DFT results

[rev-vdW-DF2 with HSE06 band edges] orthorhombic antimony trisulfide, Pd_Sb defect, Wyckoff position 4c, 5-fold coordinated by S, mean distance 2.70 Å, elemental reservoirs (remark: not checked against measurements): E_form (EF at midgap) = 0.99 eV, stable charge state q at midgap EF = -1 e
[r2SCAN with HSE06 band edges] zinc-blende ZnS (F-43m), Ir on Zn's site, in the growth that favours it most, with chemical potentials relative to the elements of 0 eV for Ir and -1.12 eV for Zn (remark: not checked against measurements): E_form (EF at midgap) = 2.51 eV